Calculated properties

Electrons in SeS (space group C2) was studied in HSE06 + spin-orbit coupling, where its highest power factor normalised by the relaxation time at 300 K equals 14 ×10¹⁰ W/(m K² s), its highest power factor normalised by the relaxation time at 600 K equals 36 ×10¹⁰ W/(m K² s) and its highest power factor normalised by the relaxation time at 900 K equals 58 ×10¹⁰ W/(m K² s).
Within r2SCAN + spin-orbit coupling, electrons in SrAgSF (space group P4/nmm) is found to have a highest power factor normalised by the relaxation time at 300 K of 2.5 ×10¹⁰ W/(m K² s), a highest power factor normalised by the relaxation time at 600 K of 6.7 ×10¹⁰ W/(m K² s) and a highest power factor normalised by the relaxation time at 900 K of 11 ×10¹⁰ W/(m K² s).
Conduction-band electrons in MgHgSi₂P₄ (space group #82) was studied in HSE06 + spin-orbit coupling, where its highest power factor normalised by the relaxation time at 300 K equals 13 ×10¹⁰ W/(m K² s), its highest power factor normalised by the relaxation time at 600 K equals 41 ×10¹⁰ W/(m K² s) and its highest power factor normalised by the relaxation time at 900 K equals 77 ×10¹⁰ W/(m K² s).
Within r2SCAN + spin-orbit coupling, holes in the valence band of AgInTeS₄ (space group #74) (remark: The undoped crystal's own electrons and holes change the coefficient by 10 μV/K or more up to 10¹⁸ per cm³ at 600 K and up to 10¹⁹ at 900 K, and the second set's often at heavier doping and lower temperature too. Those values, of which some even have their sign reversed, hang on the gap, and on giving electrons and holes the same relaxation time. r2SCAN usually makes a gap too narrow. HSE06 gives these bands a gap of 1.16 eV) is found to have a highest power factor normalised by the relaxation time at 300 K of 25 ×10¹⁰ W/(m K² s), a highest power factor normalised by the relaxation time at 600 K of 41 ×10¹⁰ W/(m K² s) and a highest power factor normalised by the relaxation time at 900 K of 45 ×10¹⁰ W/(m K² s).